formula, space group, system, method, remark, result
monoclinic O5SnW, C2, +3% strain applied along the [010] axis, GGA-PBEsol, -, hole effective mass m_h* harmonically averaged over directions 3.016 mₑ; strain energy per atom 4.143 meV/atom; uniaxial tensile stress (negative in compression) 3.988 GPa
orthorhombic Ba2CuP2, Cmc21, [100]–[001] shear strain: +3%, HSE06, "doubtful: the run may have ended in a false, metastable or unconverged electronic or spin state", N(E) within ~0.2 eV of E_F 0.372 states/eV per atom
tetragonal CdHgP4Si2, I-4, -, HSE06, doubtful: it includes the strain energy of another functional's geometry, formation energy -0.20 eV atom⁻¹
Pb3HgSSe3, Cm, -, rSCAN, -, calculated energy band gap 0.76 eV
Nb4TiSe8Te2, P3m1, -, vdW-DF-C09, -, N(E) within ~0.4 eV of E_F 0.552 states/eV per atom
GeSb2, Pbam, -, rev-vdW-DF2, -, volumetric mass density 5.844 g/cm3; average nearest-neighbor distance 2.694 angstrom; unit-cell edge length a 10.80 angstrom; cell parameter along the b axis 15.81 angstrom; c 4.207 angstrom; mean bond length between the Sb site and its 3 nearest neighbours 2.774 angstrom
cubic P6Sr, Pm-3m, -, GGA-PBEsol, -, N(E) within ~0.2 eV of E_F 0.359 states/eV per atom; elastic stiffness coefficient c11 50.47 GPa; elastic stiffness coefficient c12 32.00 GPa; elastic stiffness coefficient c44 -14.85 GPa
AuCu4Ag2In2, C2/m, -, r²SCAN, -, formation energy 0.00 eV atom⁻¹
Fe3Pd2Pt4Ni3, P2/m, -, HSE06, -, total magnetic moment per atom 1.32 μB per atom
monoclinic Cu2La3Zn4, C2/m, -, HSE06, -, atomic volume 22.4 Å³/atom
cubic MoTa2Ti, Pm-3m, -, rMS-RPBEl, -, N(E) within ~0.4 eV of E_F 1.344 states/eV per atom
B20 CrGe, P213, at 9 GPa, optB86b-vdW, -, N(E) within ~0.2 eV of E_F 1.024 states/eV per atom; spin polarisation in the vicinity of the Fermi level 16.91 %; largest local magnetic moment (spin contribution) 0.524 μB